Formula; Space group; Case; Functional; Strain-induced change in total energy [meV atom⁻¹]; Uniaxial stress (+ tensile, − compressive) [GPa]
ZnBeTe2; P-4m2, tetragonal; uniaxial [110] strain of +1.6%; DFT (r2SCAN); 1.001; 0.956